DFT results

We ran r²SCAN+rVV10 on the reaction Mg-O-H* + HfCl4 → Mg-O-HfCl3* + HCl (next cycle's ligand exchange; following O-H* + MgCp2 → O-Mg(C5H5)* + CpH and then O-Mg(C5H5)* + H2O → O-Mg(OH)* + CpH; the grafted Mg is bonded to two O and one OH of the surface) on α-cristobalite SiO2(101) with 4.9 single silanols per nm² (1.63 nm² cell) (remark: not checked against measurements; the reference surface relaxed to a lower form) and found that its reaction energy (from the separated reactants to the separated products, at the best site found) is -0.22 eV.
When P42/nmc HfO$_2$ containing 6.25 cation% Si and non-compensating O vacancies on 3.12% of the O sublattice (stress-free, Hf$_{30}$Si$_2$O$_{62}$ SQS supercell, one configuration) is calculated with r²SCAN+rVV10 (remark: not checked against measurements; the tetragonal cell is distorted, and is tetragonal only on average; the cell is held, and may deform if free), the mean optical permittivity is 5.02.
We ran LDA on cubic rocksalt (B1) Al$_{0.75}$Sc$_{0.25}$N with 8.33% yttrium substitution on the cation sublattice (stress-free, Al$_{32}$Sc$_{12}$Y$_4$N$_{48}$ SQS supercell, one configuration) (remark: not checked against measurements) and found that its lattice constant a is 4.222 Å.
When the gas-phase dissociation WClBr4 → WClBr3 + Br is calculated with r²SCAN-D4//ωB97X-D3(BJ) (remark: not checked against measurements), the bond dissociation energy at 0 K is 2.22 eV.